Calculated properties

SrSnSb<sub>2</sub>O<sub>8</sub> (C2/m, #12); r²SCAN; formation enthalpy -1.80 eV atom⁻¹
C<sub>5</sub>FeS<sub>5</sub> (C2/c, #15), at 2 GPa; rVV10; atomic volume 19.4 Å³/atom
C6H9FO4 (P212121), at 4 GPa; r2SCAN+D3(BJ) (remark: without LO-TO splitting); top zone-centre optical mode 3379 1/cm
ZrHf<sub>2</sub>N (P4/nmm, #129); r²SCAN; atomic volume 17.4 Å³/atom
MnPt<sub>2</sub>Al (Cmmm, #65), under biaxial strain of +3% in the (010) plane, other dimensions fixed; rVV10 (remark: not the ground state); magnetic moment 1.08 Bohr magnetons per atom
IrNi<sub>3</sub>Co<sub>6</sub>Al<sub>2</sub> (P3m1, #156); PBEsol; formation enthalpy -0.10 eV atom⁻¹
Zn$_2$Fe$_3$Ho (P6/mmm); r²SCAN; magnetic moment 1.79 Bohr magnetons per atom
TaRh (R-3m); r²SCAN; atomic volume 15.8 Å³/atom
pyrite-type ruthenium diselenide; optB88-vdW; calculated bandgap energy 0.24 eV; vs measured: optical gap 1.0 eV (pyrite, polycrystal)
MnNiV<sub>2</sub>O<sub>7</sub> (C2, #5), -4.5% [001] uniaxial strain, lateral dimensions fixed; r²SCAN (remark: not the ground state); maximum local spin moment 4.084 μ_B; uniaxial normal stress (compression negative) -9.856 GPa
CaPdNi (Imma); SevenNet-0 (machine-learned potential); bulk modulus B<sub>0</sub> 89 GPa
Hg2Cd3Se5 (R3m); HSE06 (remark: doubtful: it includes the strain energy of another functional's geometry); formation enthalpy -0.57 eV atom⁻¹
PbTa<sub>5</sub>Ge<sub>6</sub> (Cmmm, #65); PBEsol; calculated bandgap energy 0.00 eV
Ag<sub>2</sub>CaSiS<sub>4</sub> (Pmn2<sub>1</sub>, #31), +3% isotropic strain within the (001) plane; r²SCAN; median of the optical transition energies 6.252 eV; energy difference ΔE with respect to the unstrained lattice 8.881 meV per atom; half-trace of the in-plane stress tensor (compression negative) 2.089 GPa
ZrTi<sub>3</sub>O<sub>8</sub> (Pm, #6), +2.4% [010] uniaxial strain, lateral dimensions fixed; SG4; reciprocal of the direction-averaged inverse hole effective mass 1.587 m₀; energy difference ΔE with respect to the unstrained lattice 5.912 meV per atom; uniaxial normal stress (compression negative) 6.877 GPa
Pb3CdSe4 (I4/mmm); LAK; atomic volume 29.7 Å³/atom